Calculated properties

Compound, Symmetry, System, Theory, Remark, Result
tetragonal Ge9Se16F4(1 0 0) surface, I-4, -, band alignment in G0W0 (on r2SCAN's bands), -, ionisation potential of the most stable crystal face from one-shot GW 7.27 eV; electron affinity from one-shot GW 4.17 eV
tetragonal MgHfN2(0 0 1) surface, I4_1/amd, -, band alignment in G0W0 (on r2SCAN's bands), -, ionisation potential of the most stable crystal face from one-shot GW 5.21 eV; electron affinity from one-shot GW 3.30 eV
orthorhombic SrTeO4(0 1 0) surface, Pbcn, -, band alignment in G0W0 (on r2SCAN's bands), about 1.4 eV more on a face of like energy, ionisation potential of the most stable crystal face from one-shot GW 7.53 eV; G0W0 electron affinity of the most stable surface 2.09 eV
hexagonal Li2CaOS(0001) surface, P6_3/mmc, -, band alignment in G0W0 (on r2SCAN's bands), from the mean of two faces 0.7 eV apart; about 0.6 eV more on a face of like energy, ionisation potential of the most stable crystal face from one-shot GW 5.90 eV; G0W0 electron affinity of the most stable surface -0.04 eV
NaSi3BO8, P-1, (001) surface, band alignment in G0W0 (on r2SCAN's bands), -, ionisation potential of the most stable crystal face from one-shot GW 10.61 eV; electron affinity from one-shot GW 1.53 eV
RbLi2Sc3O6, P-3m1, (0001) surface, band alignment in G0W0 (on r2SCAN's bands), -, ionisation potential of the most stable crystal face from one-shot GW 2.39 eV; electron affinity from one-shot GW -3.57 eV
triclinic Na4BaTi2Si10B2O30(1 0 0) surface, P-1, -, band alignment in G0W0 (on r2SCAN's bands), -, ionisation potential of the most stable crystal face from one-shot GW 8.64 eV; electron affinity from one-shot GW 2.00 eV
Ca3OBr6, P-3, (0001) surface, band alignment in G0W0 (on r2SCAN's bands), -, ionisation potential of the most stable crystal face from one-shot GW 9.66 eV; G0W0 electron affinity of the most stable surface 3.54 eV
TlMgF3 fluoroperovskite(1 0 0) surface, -, -, band alignment in G0W0 (on r2SCAN's bands), -, ionisation potential of the most stable crystal face from one-shot GW 7.85 eV; G0W0 electron affinity of the most stable surface 0.84 eV
monoclinic RbLiBa2Th4CO3F12(0 0 1) surface, C2/m, -, band alignment in G0W0 (on r2SCAN's bands), from the mean of two faces 3.4 eV apart; the crystal distorts in a learned potential, ionisation potential of the most stable crystal face from one-shot GW 5.63 eV; electron affinity from one-shot GW 1.78 eV
Ca4GeSiO8, P21/m, (100) surface, band alignment in G0W0 (on r2SCAN's bands), -, ionisation potential of the most stable crystal face from one-shot GW 6.44 eV; G0W0 electron affinity of the most stable surface -0.35 eV
monoclinic GeSiS3(0 1 0) surface, Pc, -, band alignment in G0W0 (on r2SCAN's bands), -, ionisation potential of the most stable crystal face from one-shot GW 5.97 eV; electron affinity from one-shot GW 3.02 eV